Computed values

We ran PBEsol on SrSn₅Te₆ (C2/m) and found that its mean bond length between the Sr site and its 6 nearest neighbours is 3.251 Å. We ran r2SCAN on SrNbP₂O₈ (C2/m) and found that its mean bond length between the Sr site and its 6 nearest neighbours is 2.606 Å. We ran PBEsol on Ba2SrSnSe3S (Pm) and found that its mean bond length between the Sr site and its 6 nearest neighbours is 3.082 Å. When SrTa₂O₆ (C2/m) is calculated with r2SCAN, the mean bond length between the Sr site and its 6 nearest neighbours is 2.514 Å. We ran r2SCAN on Sr5MgS6 (C2/m) and found that its mean bond length between the Sr site and its 6 nearest neighbours is 2.994 Å. We ran PBEsol on Sr2Nb2O7 (C2/m) and found that its mean bond length between the Sr site and its 6 nearest neighbours is 2.473 Å. When SrBrI (C2/m) is calculated with r2SCAN+rVV10, the mean bond length between the Sr site and its 6 nearest neighbours is 3.167 Å. When ordered Sr₂SnTe₀.₅Se₂.₅ (C2/m) is calculated with r2SCAN, the mean bond length between the Sr site and its 6 nearest neighbours is 3.174 Å. We ran r2SCAN+rVV10 on SrGe₂Br₆ (C2/m) and found that its mean bond length between the Sr site and its 6 nearest neighbours is 3.017 Å.